{"formula": "rutile SnO₂", "case": "pair made of N incorporated on the O sublattice and an interstitial H atom, charge 0, Cs symmetry, local vibrational mode: the highest of 4, mainly a stretch of N-H", "xc": "PBEsol at r²SCAN's lattice", "harmonic vibrational frequency [cm^-1]": 3203}